According to r2SCAN+rVV10//rev-vdW-DF2, the reaction H2* → 2 H* on Si-terminated tetragonal WSi2(112) precovered with 12.1 Si per nm² (supercell area of 1.24 nm²) (remark: the same calculation in rev-vdW-DF2 missed its lab check on clean surfaces' barriers; the surface itself rearranges) has an intrinsic activation energy of the surface step, from the adsorbed reactant of 1.00 eV, a reverse activation barrier from the separately adsorbed products of 1.77 eV, a saddle-point energy with respect to the gaseous reactant of 0.93 eV and a ΔΔE_TS (covered − clean, each vs. gas phase) of 0.38 eV.

At the r2SCAN molecular dynamics level, one impact of a neutral 50 eV Ar atom on Si(111)-H (one H per top Si atom) with Cl substituted for H at 5.2 nm⁻² (normally incident, aimed 1.16 Å from Cl at height 2.0 Å and 1.16 Å from Si at depth 0.1 Å, substrate temperature 0 K, depths relative to the highest substrate atom, negative above it) (remark: one trajectory, not a mean) shows a slab kinetic energy at 0.8 fs of 0.00 eV, a slab kinetic energy at 5 fs of 0.00 eV, a slab kinetic energy at 9.2 fs of 0.00 eV, a slab kinetic energy at 13.5 fs of 0.18 eV, a slab kinetic energy at 18.1 fs of 2.54 eV and a slab kinetic energy at 19.1 fs of 3.77 eV.

At the rev-vdW-DF2 level, the band of the antisymmetric C-H stretch of CH3 bonded to Si (the lower in wavenumber of 2 such; 5 modes per cell) at the reacting site after the step SiMe3(NMe2) → SiMe3* + NMe2* on bare hexagonal-structure La2O3(0001) slab (1.2 nm² surface cell) (remark: the product may have lower forms) shows a mean bond distance of the stretching bonds of 1.105 angstrom.

According to ωB97M-V/SMD//B3LYP-D4, aqueous germanium–hydrogen bond oxidation in the GeH2(SiH3)–H cluster model of SiGe with H2SO5 as the oxidant (extra explicit H2O: 3, etchant: 1 M and preassociated, oxidation: single-step) (remark: this method missed its lab check) has an electronic energy ΔE of the prereaction complex referenced to the free reactants of -19.2 kJ/mol and an electronic energy of the product complex relative to the isolated reactants of -424.8 kJ/mol.

According to PBEsol ΔSCF on HSE06 geometries, the mean line of the regular Hf atoms inside the amorphous HfO2 in a stack of HfO2/SiO2/Si(001) (remark: one small model of the interface) has a difference of the Hf 4f binding energy from that of gaseous HfF4 (the solid's counted from the valence band maximum of Si, and the gas's from the vacuum level) of -7.92 eV.

According to HISS, a Ga vacancy paired with an In dopant on a Ga site in wurtzite gallium(III) nitride in P6_3mc (total magnetic moment 2 μB for q = +1 and 3 μB for q = 0) (remark: the same atoms are lower as another defect; may be a broken-symmetry spin state; the spin is unsure; the carrier's state changes on the way, so the curve is extrapolated; the carrier changes its orbital on the way; from an extrapolated curve; such barriers missed their lab check, and real ones can be far lower) has a classical electron capture barrier at charge +1 from the configuration coordinate diagram of 2.17 eV.

According to ωB97M-V//ωB97X-D3(BJ), the gas-phase protolysis Ti(OH)I3 + H2O → Ti(OH)2I2 + HI (remark: this method missed its lab check on activation energies; a structure keeps a stray imaginary mode) has a 298 K activation enthalpy for the singlet channel measured from the separated-reactant asymptote of 29.5 kJ/mol.

According to B3LYP-D4/C-PCM, the second transition state in the aqueous cleavage of the Si-H bond of Si-H on the dimer of a nine-atom cage cut from Si(100) and capped with H (a cluster model of silicon) by F⁻ with NH4⁺ (3 further explicit waters, etchant at 1 mol/L, its parts already together, associative path; at this point: Si-H breaks and H transfer) has an interatomic distance r(Si-H) for the bond to the departing group of 2.521 angstrom and a magnitude of the imaginary vibrational frequency of 1025 cm⁻¹.

At the rev-vdW-DF2 level, Co at the coincidence interface of Ir(111) with two sheets of graphene (one solute atom per 0.83 nm², matched at 13:16 surface cells, rotated by 13.9°, graphene strained by -0.5% and -0.5%) (remark: the same calculation in r2SCAN missed its lab check; an idealized interface, with no sites tried inside the graphene) shows a ΔW_sep per solute atom (Rice-Wang), solute on the Ir fracture surface, negative for embrittlement of 0.00 eV.

At the HSE06 hybrid DFT level, an O self-interstitial paired with a Si dopant on a Hf site in hafnium dioxide (HfO2) in Pca2_1 (charge +1, spin 1/2, about C1 symmetry, nucleus: Si with 6 O at 1.72 to 1.89 Å, part of the defect, 1.81 Å from the atom with the most spin) (remark: the electron may be partly the host's own) shows an integrated spin magnetization in the atom's Voronoi volume of -0.006 electrons, a s-orbital spin population in the atom's PAW sphere of -0.002 electrons, a p contribution to the site's PAW-sphere spin magnetisation of -0.004 electrons and a d-orbital spin population in the atom's PAW sphere of -0.001 electrons.

At the level of a mean-field microkinetic model on r2SCAN+rVV10//rev-vdW-DF2 (worse than guessing on published processes), thermal AB-cycle ALD of NiSi (A = NiCl2, B = SiH2I2) on Ni/Si-terminated NiSi(111) (doses: 10 Pa for 2 s then 100 Pa for 10 s, with 5 s purges) (remark: this model missed its lab check; growth may be false or begin too cold, as the functionals may put it too far downhill; growth from the precursor alone may be false; some by-products' volatility is assumed; a dose's limit may be the assumed depth at some temperatures; near this end, the deposit may be partly another silicide or the metal) shows a bottom of the ALD process temperature window, scan of 50–400 °C of 325 °C and an ALD process window, max. temperature (50–400 °C scanned) of 400 °C.

At the HSE06 on r2SCAN geometries level, an O atom (bonded to 1 In, 2 Ga and 1 Zn; 3.08 Å from the defect) at interstitial H (charge +1; as a hydroxyl; nearest metals Ga at 2.2 Å, Zn at 2.4 Å, Ga at 2.7 Å, In at 2.8 Å and In at 2.9 Å) in non-crystalline In–Ga–Zn oxide with [In]:[Ga]:[Zn] = 1:4:1 (remark: such values missed their lab check; a learned potential made the glass) shows a ¹⁷O quadrupole coupling C_Q (eQV_zz/h) of -1.67 MHz.